Within r²SCAN, Hf2 O8 Sr2 Zr1 in C2/m is found to have a formation energy of -3.68 eV/atom.
Cu1 Nb1 Ru2 in P4/mmm was studied in PET-OMat-S (machine-learned potential), where its formation energy equals -0.06 eV/atom.